DFT-r2SCAN run on CdHg2Zn2Se5 (R3m) finished: formation energy per atom = -0.56 eV atom⁻¹
TPSS run on Cd₄PbSe₅ (R3m) (remark: doubtful: it includes the strain energy of another functional's geometry) finished: formation energy per atom = -0.54 eV atom⁻¹
DFT-HSE06 run on TaNb7 (I4/mmm) finished: formation energy per atom = 0.00 eV atom⁻¹
PET-OMat-S (machine-learned potential) run on SnK₂SeTe (P2₁/m) finished: formation energy per atom = -0.85 eV atom⁻¹
vdW-DF-cx run on CdPt₂Sc (P4/mmm) finished: formation energy per atom = -0.91 eV atom⁻¹
vdW-DF-cx run on C₂H₄N₄ (P2₁/c) finished: formation energy per atom = -0.08 eV atom⁻¹
DFT-HSE06 run on Mn₃NP (Cmcm) (remark: doubtful) finished: formation energy per atom = -0.27 eV atom⁻¹
DFT-PBEsol run on Ba2SnAsBi (Cmc21) finished: formation energy per atom = -0.78 eV atom⁻¹
SCAN+rVV10 run on HfK₂PoO₆ (Fm-3m) finished: formation energy per atom = -2.15 eV atom⁻¹
DFT-r2SCAN run on ZnSnS₂ (P-3m1) finished: formation energy per atom = -0.44 eV atom⁻¹
DFT-PBEsol run on Pt₅AgNi (R3m) finished: formation energy per atom = 0.03 eV atom⁻¹
rSCAN run on AgSrAs (P6₃/mmc) (remark: doubtful: it includes the strain energy of another functional's geometry) finished: formation energy per atom = -0.90 eV atom⁻¹
DFT-HSE06 run on CdHg2ZnS4 (Ama2) finished: formation energy per atom = -0.51 eV atom⁻¹
DFT-HSE06 run on Si₅C₃ (P-4m2) (remark: doubtful: it includes the strain energy of another functional's geometry) finished: formation energy per atom = 0.92 eV atom⁻¹
PET-OMat-S (machine-learned potential) run on Al₂In₄N₃P₃ (P3m1) finished: formation energy per atom = -0.16 eV atom⁻¹
DFT-HSE06 run on lithium aluminum diselenide (I-42d) finished: formation energy per atom = -1.25 eV atom⁻¹
DFT-r2SCAN run on AuMo₄GeC₂ (P-6m2) finished: formation energy per atom = -0.03 eV atom⁻¹
DFT-r2SCAN run on Rh4Cu3Ag2 (Imm2) (remark: doubtful: it includes the strain energy of another functional's geometry) finished: formation energy per atom = 0.19 eV atom⁻¹
r2SCAN+rVV10 run on MoHf₂Se₃Te₃ (P3m1) finished: formation energy per atom = -0.88 eV atom⁻¹
SCAN run on Ir4HgGa3 (P4/mmm) (remark: doubtful: it includes the strain energy of another functional's geometry) finished: formation energy per atom = -0.05 eV atom⁻¹
DFT (LDA) run on RuLaGeSi (P2₁/m) (remark: doubtful: it includes the strain energy of another functional's geometry) finished: formation energy per atom = -0.85 eV atom⁻¹
MACE-MPA-0 (machine-learned potential) run on δ-WN (P-6m2) finished: formation energy per atom = -0.26 eV atom⁻¹; vs measured: formation enthalpy -24.5 kJ/mol (δ, WC-type, 298 K)
DFT-PBEsol run on WMo2Ni (P4/mmm) finished: formation energy per atom = 0.12 eV atom⁻¹
AM05 run on SnAlO₃ (P-31m) (remark: doubtful: it includes the strain energy of another functional's geometry) finished: formation energy per atom = -2.12 eV atom⁻¹
MS-PBEl run on HfIrIn5 (P4/mmm) (remark: doubtful: it includes the strain energy of another functional's geometry) finished: formation energy per atom = -0.16 eV atom⁻¹
MACE-MPA-0 (machine-learned potential) run on AlScSi₂ (P-3m1) finished: formation energy per atom = -0.33 eV atom⁻¹
LAK run on LaFe2Ge (P63/mmc) (remark: doubtful: it includes the strain energy of another functional's geometry) finished: formation energy per atom = -0.09 eV atom⁻¹
WC run on ScSH (P-6m2) finished: formation energy per atom = -1.52 eV atom⁻¹
DFT-PBEsol run on ZnPbMg₂S₄ (P3m1) finished: formation energy per atom = -0.94 eV atom⁻¹
r2SCAN+D4+SOC run on Al5GaSb5As (P1) finished: formation energy per atom = -0.28 eV atom⁻¹
DFT-PBEsol run on HoSH (P-6m2) finished: formation energy per atom = -1.53 eV atom⁻¹
DFT-PBEsol run on MnFePt6Ni (Fmm2) finished: formation energy per atom = -0.21 eV atom⁻¹